Computed values

With rev-vdW-DF2, we obtain for the reaction Co(acac)3* → Co(acac)2* + acac* on Co/Si-terminated CoSi(100) precovered with 2.6 CH3 per nm² (1.56 nm² cell, acac: acetylacetonate) (remark: the surface itself rearranges; DFT didn't follow the whole path; an earlier saddle may be higher) a stretched Co-O bond length in the TS geometry (bond breaking) of 3.34 Å, a magnitude of the TS imaginary frequency with the slab atoms held fixed of 12 1/cm, a q_Bader(ads) at the TS of -1.77 e and a ΔE_ZPE‡ for the forward reaction of -0.05 eV.